Computed values

Task: estimate the DFT (r2SCAN) result for CuCd (Fd-3m).
Answer: mean atomic volume 15.9 Å^3/atom

Task: estimate the r2SCAN+rVV10 result for HgCdSiTe4 (Pc).
Answer: mean atomic volume 32.2 Å^3/atom